amorphous In-Zn oxide (In:Zn = 1:1), O atom (bonded to 2 In and 2 Zn; 2.91 Å from the defect) at an O vacancy (charge 0; the missing O was bonded to 2 In and 3 Zn; nearest metals Zn at 1.7 Å, In at 2.0 Å, Zn at 2.2 Å, Zn at 2.6 Å and In at 2.6 Å) by HSE06 on r²SCAN geometries (remark: such values missed their lab check; a learned potential made the glass) → ¹⁷O quadrupolar coupling constant C_Q -2.10 MHz
silicon (space group Fd-3m) with a substitutional gallium concentration of 1.5×10²¹ atoms/cm³ (3.12 at.%), without spin-orbit coupling, periodic arrangement of neutral dopant atoms, undoped bulk r2SCAN cell dimensions by r²SCAN (remark: not checked against measurements) → ΔE_V on doping (host-core aligned) 0.214 eV, unfolded spectral weight of the valence band maximum 93 %, percentage contribution of gallium to the valence band maximum (VBM) 8.3 %, CBM shift upon doping, with host-core alignment 0.115 eV, CBM spectral weight 98 %, proportion of the CBM wavefunction residing on Ga 3.0 %
surface reaction Al(acac)Cl(ads) → Al(acac)(ads) + Cl(ads) on Al3Sc(111) (Al/Sc-terminated), acac: acetylacetonate by rev-vdW-DF2 (remark: this method puts whole depositions too far uphill) → reaction energy with each species adsorbed separately 0.15 eV
Zn(C2H5)2(ads) → Zn(C2H5)(ads) + C2H5(ads) on F-covered Mo(110), initial F coverage 10.7 atoms nm⁻², 1.12 nm² surface supercell by r²SCAN+rVV10//rev-vdW-DF2 (remark: the same calculation in rev-vdW-DF2 missed its lab check on clean surfaces' barriers; the layer rearranges into a higher form than its reference, and a lower one may exist; an adsorbed state may be short-lived; the layer has a lower arrangement that the search missed; no saddle, as the path falls straight to the products) → energy barrier of the proposed pathway from the adsorbed reactant 0.11 eV
bare W(110), reaction Mo(MeCp)(CO)2(NO) → Mo(MeCp)(CO)(NO)* + CO* (Mo(MeCp)(CO)2(NO) = dicarbonyl(methylcyclopentadienyl)(nitrosyl)molybdenum) at a full inhibitor layer of (dimethylamino)trimethylsilane (bound by SiMe3(NMe2) → SiC5H14N* + ½ H2; 2.0 per nm²), 1.48 nm² cell by r²SCAN+rVV10 (remark: not checked against measurements; from a constrained structure, not a true saddle; the inhibitors move aside, over an unknown barrier; the top may be a constrained point on the way into the layer) → transition-state energy relative to the separated reactants -0.09 eV, change in transition-state energy on inhibition, inhibited minus uninhibited, most favourable site on each surface 6.52 eV
4H-silicon carbide (space group P63mc), Ti(C), Wyckoff 2b site, 4-fold coordinated by Si, mean neighbour distance 1.88 Å by r²SCAN with HSE06 band edges (remark: less sure for a partly filled d or f shell; the host's gap may be too narrow; this method missed its lab check) → trap level E_t − E_v (+2/+1) 1.64 eV, trap depth E_c − E_t (+2/+1) 1.50 eV, trap level E_t − E_v (+1/0) 2.61 eV, trap depth E_c − E_t (+1/0) 0.52 eV; vs measured: SiC (4H, P63mc): defect level below the conduction band 0.13 eV (for Ti, donor, shallower of two levels), defect level below the conduction band 0.12 eV (for Ti, donor)
hydroxylated monoclinic HfO2(-111) with 2.3 terminal and 2.3 bridging OH/nm², reaction O-H* + Sn(NMe2)4 → O-Sn(NMe2)3* + HNMe2 (first ligand exchange), surface cell area 1.31 nm² by rev-vdW-DF2//r²SCAN+rVV10 (remark: r2SCAN+rVV10 missed its lab check on barriers) → energy barrier measured from the adsorbed state 0.05 eV, transition-state energy relative to the separated reactants -1.76 eV, E_a,rev (from adsorbed products) 0.80 eV, overall reaction barrier, maximum energy rise from any state to a subsequent state, including product desorption 0.59 eV
RhSi (space group Pnma), Ti on Rh's site by GGA-PBEsol (remark: not checked against measurements) → ΔE_f relative to the most stable Ti site (Rh-rich limit set by E_f = 0 for a native defect) 3.34 eV, ΔE_f relative to the most stable Ti site (Si-rich limit set by E_f = 0 for a native defect) 0.00 eV, ΔE_f relative to the most stable Ti site (midpoint chemical potentials) 0.33 eV
dissociation of adsorbed CH3CHC into adsorbed CH2CHC and H on Ru(10-11) by harmonic transition-state theory on optB88-vdW//rev-vdW-DF2 (remark: the same calculation in rev-vdW-DF2 missed its lab check on barriers) → log10(k_1/s⁻¹), forward step, T = 200 °C 9.7, log10(k_1/s⁻¹), forward step, T = 300 °C 10.2, log10(k_1/s⁻¹), forward step, T = 400 °C 10.5, log10(k_rev/s⁻¹) at 300 °C, per site at unit coverages 7.1
the reaction SiCl2I2* → SiCl2I* + I* on Si/Ti-terminated C54-TiSi2(131) (axes a < b < c) by rev-vdW-DF2 (remark: this method missed its lab check; it probably has a faster way to split) → E_a,app (from the gas-phase reactant) -2.65 eV
(2×1) structure of the clean Si0.5Ge0.5(001) surface, reaction SiH3CH3(g) → SiH2CH3* + H* (dissociative adsorption) at the two atoms of one dimer (bare Si and bare Si), surface cell area 2.46 nm² by r²SCAN+rVV10 (remark: not checked against measurements; one random arrangement of the alloy) → E_ads before reaction (negative = bound) -0.51 eV, energy of the product relative to the separated reactants -2.27 eV
shorted FeCAP made of (111)-oriented Pca21 Hf0.5Zr0.5O2 and Ru(0001) electrodes, 6 cation planes thick, ordered alloy, hcp Ru strained to fit the film, abrupt single-domain model, polarization counted from cubic fluorite, with 1/4 O removed for each outermost cation at its top interface, polarized away from the top interface by PBEsol on r²SCAN+rVV10 geometries (remark: not checked against measurements; includes any change in the interface's reconstruction) → uncorrected reaction energy for oxygen loss from the stoichiometric interface, referred to O2 at 0 K 3.51 eV per O removed
CoSi2 (cobalt disilicide) (space group Fm-3m), fluorite structure, [100] tension superimposed on a constant hydrostatic tension of 2 GPa, other stress components relaxed, stress and strain relative to the hydrostatic state by r²SCAN (remark: run without spin, though a magnetic state lies lower at the highest stress; past the first instability in r2SCAN) → true tensile stress at 30% strain 29.4 GPa, true tensile stress at 32.5% strain 31.6 GPa, true tensile stress at 35% strain 33.5 GPa, true tensile stress at 37.5% strain 35.1 GPa, true tensile stress at 40% strain 36.6 GPa, true tensile stress at 42.5% strain 37.7 GPa
H/Si(100)-(2×1) (1 ML, one H per dimer atom), Cl atom (bonded to Ta; Cl-Ta 2.25 Å) of intact adsorbed TaCl5, surface coverage 0.85 nm⁻² by r²SCAN ΔSCF on r²SCAN+rVV10 geometries (remark: not checked against measurements) → Cl 2p3/2 BE relative to that of Cl bound to Ta in TaCl5 vapor (2.27 Å from the adjacent heavy atom) -1.67 eV, initial-state part of the Cl 2p3/2 shift (relative to Cl bonded to Ta in gaseous TaCl5, 2.27 Å from its heavy neighbour) -0.28 eV, final-state (screening) part of the Cl 2p3/2 shift (relative to Cl bonded to Ta in gaseous TaCl5, 2.27 Å from its heavy neighbour) -1.39 eV
amorphous InGaZnO4 of low density (5.53 g/cm³), O atom (bonded to 1 In, 1 Ga and 2 Zn; 2.50 Å from the defect) at interstitial H (charge -1; as H on metal; nearest metals Zn at 1.7 Å, Ga at 1.8 Å, Zn at 2.2 Å, Ga at 2.9 Å and Ga at 3.1 Å) by r²SCAN (remark: not checked against measurements; a learned potential made the glass; usually not the lowest form at this charge; without the cell's charged background, about 0.2 eV higher per unit of positive charge; with the core hole its sign may differ) → O 1s BE shift (initial state only) vs. mean O BE of the defect-free film -0.10 eV, initial-state chemical shift of the O 1s XPS binding energy from the same atom's defect-free value -0.03 eV
180° DW on (31-40) in wurtzite-type GaN, IDB* structure, kink-kink separation 3.5 cells, kink-mediated wall motion using the existing kinks, ε_biax = +2% (⊥ polar axis) by r²SCAN (remark: not checked against measurements) → domain wall formation energy (DWE) 317.6 mJ/m², domain-wall sideways-motion barrier per unit area (entire wall advancing one step) 132.2 mJ/m², polarization difference across the domain wall 252.7 μC/cm2